Compound, Case, Theory, Remark, Result
low-cristobalite SiO₂(101) carrying 4.9 single silanol (≡Si–OH) sites per nm², "etch step (*O)3Hf(OH) + HF(g) → (*O)3HfF + H2O(g) (HF replacing OH; Hf in place of the reacting Si atom), simulation box with 1.63 nm² in-plane area", HSE06-D3(BJ)//r2SCAN+rVV10 with a ωB97M-V cluster correction, not checked against measurements, "reaction energy (from the separated reactants to the separated products) -0.49 eV; reaction energy (from the separated reactants to the adsorbed products, before desorption) -1.17 eV; desorption energy of the gaseous product 0.68 eV"
CHCCHCCH* + O* -> CHCCHCC* + OH* on Ru (0001), -, optB88-vdW//rev-vdW-DF2, not checked against measurements, reaction energy (each species adsorbed separately) 0.79 eV
CHC* + O* -> C2* + OH* on Mo (111), -, RPBE//rev-vdW-DF2, not checked against measurements, reaction energy (each species adsorbed separately) 0.08 eV
"cleavage of hydrogen from surface-bound CH₃C(CH₂)NH, with CH₃C(CH₂)N and H both staying adsorbed, on NiSi₂(111) terminated by silicon", -, optB88-vdW//rev-vdW-DF2, not checked against measurements, reaction energy (each species adsorbed separately) 0.14 eV
CH₃CHC(O)CHCHCHCH* + O* -> CH₃CHC(O)CHCHCHC* + OH* on Ir (111), -, r2SCAN+rVV10//rev-vdW-DF2, not checked against measurements, reaction energy (each species adsorbed separately) 0.23 eV
SiH₃CH₃* → SiH₂CH₃* + H* on the Si-terminated C54-TiSi₂(111) surface, -, r2SCAN+rVV10//rev-vdW-DF2, not checked against measurements, reaction energy (each species adsorbed separately) -0.41 eV
bare Si(100) slab with buckled Si–Si dimers in p(2×2) periodicity, "reaction SiHCl3 → SiHCl2* + Cl*, 1.18 nm² of surface per supercell", rev-vdW-DF2//r2SCAN+rVV10, not checked against measurements, reaction energy (from the separated reactants to the adsorbed products) -2.30 eV
H transfer from adsorbed CH₂NH to the Mo/Si-terminated tetragonal MoSi₂(110) surface to give CH₂N* and H*, -, rev-vdW-DF2, not checked against measurements, reaction energy (each species adsorbed separately) -0.03 eV
the reaction SiH4* + Cl* → SiH3* + HCl* on W(110), -, optB88-vdW//rev-vdW-DF2, not checked against measurements, reaction energy (each species adsorbed separately) 1.97 eV
amorphous WO₃ with 4.1 OH/nm² (model of the native oxide on W), "reaction O-H* + Hf(MeCp)2Me(OMe) → O-Hf(MeCp)2(OMe)* + CH4 (Hf(MeCp)2Me(OMe) = methoxo(methyl)bis(methylcyclopentadienyl)hafnium), 1.46 nm² of surface per supercell", HSE06-D3(BJ)//r2SCAN+rVV10, not checked against measurements; one patch of a glass that a learned potential made, reaction energy (from the separated reactants to the adsorbed products) -3.23 eV; reaction energy (from the separated reactants to the separated products) -2.96 eV; desorption energy of the gaseous product 0.28 eV
amorphous Ta₂O₅ with 4.7 OH per 100 Å² of surface, "reaction O-H* + MoOCl4 → O-MoCl4(OH)*, 1.27 nm² of surface per supercell", rev-vdW-DF2//r2SCAN+rVV10, not checked against measurements; one patch of a glass that a learned potential made; the slab has a lower form, reaction energy (from the separated reactants to the adsorbed products) -0.76 eV
"otherwise clean Si(001)-2×1, with one Sb atom just under the site", "reaction Cl* + H* → HCl(g) (recombinative desorption) at neighbouring atoms of two dimers in one row (Si-Cl and Si-H), 2.36 nm² cell", rev-vdW-DF2//r2SCAN+rVV10, not checked against measurements, "reaction energy (to the separated products) 2.59 eV; reaction energy (to the adsorbed products, before desorption) 2.19 eV; desorption energy of the gaseous product 0.41 eV"
conversion of Ta(NH)Br* to Ta(HBr)N* on N-terminated ε-TaN(10-11), -, RPBE//rev-vdW-DF2, this method puts whole depositions too far uphill, reaction energy (each species adsorbed separately) 2.49 eV
reaction SiCH₃* + H* → CH₄* + Si* on Si-terminated tetragonal WSi₂(112), -, r2SCAN+rVV10//rev-vdW-DF2, not checked against measurements, reaction energy (each species adsorbed separately) 0.68 eV
"cleavage of hydrogen from surface-bound CH₃CH(CH₃)O, with CH₃C(CH₃)O and H both staying adsorbed, on Al₃Ti(110) terminated by aluminum", -, rev-vdW-DF2, not checked against measurements, reaction energy (each species adsorbed separately) 0.95 eV
elementary step cyclo[CCH₂CH₂CHCHCHCH₂CH]* → cyclo[CCCH₂CH₂CHCHCHCH₂]* + H* on the Al/Ir-terminated IrAl(110) surface, -, rev-vdW-DF2, not checked against measurements, reaction energy (each species adsorbed separately) -0.64 eV
the reaction CHC* → CH* + C* on Co/Si-terminated CoSi2(110), -, RPBE//rev-vdW-DF2, not checked against measurements, reaction energy (each species adsorbed separately) 0.08 eV
amorphous HfO₂ with 6.7 OH per 100 Å² of surface, "reaction OH* + BuPO3H2 → O2P(OH)Bu* + H2O (BuPO3H2 = butylphosphonic acid), 1.19 nm² of surface per supercell", optB88-vdW//r2SCAN+rVV10, not checked against measurements; one patch of a glass that a learned potential made, reaction energy (from the separated reactants to the adsorbed products) -2.12 eV; reaction energy (from the separated reactants to the separated products) -1.61 eV; desorption energy of the gaseous product 0.51 eV
β-Si₃N₄(0001) with NH₂ and NH coverages of 6.0 and 6.0 nm⁻², "etch step (*N)2SiF2 + HF(g) + MeOH(g) → (*N)SiF3 + *NH + CH3OH(g) (HF breaking the Si-N back bond, with MeOH as the proton's relay; once the site has reacted with 1 HF; the site also has a dative bond to *NH2), simulation box with 1.50 nm² in-plane area", rev-vdW-DF2//r2SCAN+rVV10, not checked against measurements; other bonds change too, "reaction energy (from the separated reactants to the separated products, at the best site found) -1.27 eV"
the reaction AlCpI* → Al(Cp)* + I* on Al-terminated θ-CuAl2(001), -, r2SCAN+rVV10//rev-vdW-DF2, this method puts whole depositions too far uphill, reaction energy (each species adsorbed separately) -0.03 eV
surface reaction SiH₃* → SiH₂* + H* on the Ni-terminated δ-Ni₂Si(100) surface (axes b < a < c), -, rev-vdW-DF2, not checked against measurements, reaction energy (each species adsorbed separately) 0.37 eV
the reaction CH3Cl* → CH3* + Cl* on Al/Rh-terminated RhAl(110), -, optB88-vdW//rev-vdW-DF2, not checked against measurements, reaction energy (each species adsorbed separately) -1.05 eV
Si₄₄N₆₂H₂₆ model of a-SiN:H with 20% hydrogen content, "reaction Si-N + H2S → Si-SH + H-N of one molecule with one Si-N bond, at one 1.79 Å bond picked for a low transition state, with the attacked Si bonded to 1 H and 3 N, and the leaving N to 1 H and 2 Si at angles of 119° and 126° to the bond", rev-vdW-DF2 on r2SCAN+rVV10 geometries, the same calculation in r2SCAN+rVV10 missed its lab check on reaction energies; the glass is a bond-switching model; includes a lasting rearrangement of the glass, "reaction energy (from the free gas and the empty glass, negative if favourable) -0.20 eV"
amorphous Si₂₈B₂₄N₅₄C₈H₁₀ cell representing SiBCN with 8 at.% H, "reaction B-C + NH3 → B-NH2 + H-C of one molecule with one B-C bond, averaged over 3 representative bonds", PBE0-D3(BJ) on r2SCAN+rVV10 geometries, the same calculation in r2SCAN+rVV10 missed its lab check on reaction energies; the glass is a bond-switching model; this glass's gap and easiest reactions may be those of defects, "reaction energy (from the free gas and the empty glass, negative if favourable) -0.22 eV"
elementary step CH₃OH* → CH₂OH* + H* on the Si-terminated (011) surface of IrSi (axes b < a < c), -, RPBE//rev-vdW-DF2, not checked against measurements, reaction energy (each species adsorbed separately) 0.47 eV
dissociation of adsorbed Mo(NH₂)(PF₃)₃ into adsorbed Mo(NH)(PF₃)₃ and H on Mo/N-terminated β-Mo₂N(001), -, RPBE//rev-vdW-DF2, this method puts whole depositions too far uphill, reaction energy (each species adsorbed separately) 0.40 eV
the reaction cyclo[CH(O)CHCHCHCHCH]* → C6H6* + O* on Rh(211), -, optB88-vdW//rev-vdW-DF2, not checked against measurements, reaction energy (each species adsorbed separately) -1.14 eV
reaction Ti(CH3NCH2)(N(CH3)2)2(Cp)* → Ti(N(CH3)2)2(Cp)* + CH3NCH2* on N/Ti-terminated TiN(100), -, optB88-vdW//rev-vdW-DF2, this method puts whole depositions too far uphill, reaction energy (each species adsorbed separately) -0.22 eV
reaction RhCl* + H* → Rh* + HCl* on Si-terminated MnP-type RhSi(011) (axes b < a < c), -, rev-vdW-DF2, this method puts whole depositions too far uphill, reaction energy (each species adsorbed separately) 1.36 eV
"cleavage of chlorine from surface-bound AlCl₂, with AlCl and Cl both staying adsorbed, on Al₃Ta(110) terminated by aluminum", -, rev-vdW-DF2, this method puts whole depositions too far uphill, reaction energy (each species adsorbed separately) 0.51 eV
pristine IrO₂(110) surface, "etch step *Ir + *OH + HCl(g) → *Ir-Cl + H2O(g) (HCl turning OH into H2O; once the site has reacted with 1 HCl), periodic surface cell, 1.20 nm² in area", rev-vdW-DF2//r2SCAN+rVV10, not checked against measurements, "reaction energy (from the separated reactants to the separated products, at the best site found) -0.22 eV; reaction energy (from the separated reactants to the adsorbed products, before desorption) -1.59 eV"
the reaction Ti(C6H6)* → Ti* + C6H6* on Si-terminated TiSi(210) (axes b < c < a), -, RPBE//rev-vdW-DF2, this method puts whole depositions too far uphill, reaction energy (each species adsorbed separately) 1.50 eV